Simulation summary

When S-for-Si substitution at the (114)[1-10] symmetric tilt grain boundary in WSi2 with the C11b structure (substitutional at a Si site 3.5 Å from the GB plane, one solute per 0.82 nm²) is calculated with r2SCAN (remark: not checked against measurements), the E_seg vs. substitutional solute in bulk WSi2 (E_seg < 0: segregation favored) is -0.64 eV.